pseudomorphic Co overlayer on Re(0001) / rev-vdW-DF2 (remark: the same calculation in r2SCAN+rVV10 missed its lab check on wetting) / layer 1 addition energy per atom, relative to the equilibrium bulk metal (negative: wets) 0.07 eV / energy cost per atom of growing monolayer 2 from strain-free bulk metal 0.27 eV / energy cost per atom of growing monolayer 3 from strain-free bulk metal 0.31 eV / change in surface free energy from the first ML at 0 K, with the metal chemical potential set to the bulk metal 0.17 J/m2 / −E_ads per atom for the first monolayer, relative to free atoms (positive = bound) 5.10 eV / energy of the substrate-capped first monolayer relative to the uncapped overlayer, per film atom 0.48 eV